DFT results

Calculations on UZr2Se6 [P-31m] with r²SCAN+rVV10 yield an E_vac − E_CBM (monolayer) of 5.10 eV, a layer thickness z_max − z_min from atomic coordinates of 3.10 Å, a relaxation strain of the exfoliated layer of 0.0 %, a repeat distance per layer in the bulk of 6.16 Å and a shortest interlayer contact distance d_min of 3.71 Å.

Calculations on RhAt3 [C2/m] with r²SCAN+rVV10 yield an E_vac − E_CBM (monolayer) of 4.07 eV, a layer thickness z_max − z_min from atomic coordinates of 3.14 Å, a relaxation strain of the exfoliated layer of -0.2 %, a repeat distance per layer in the bulk of 6.64 Å and a shortest interlayer contact distance d_min of 4.10 Å.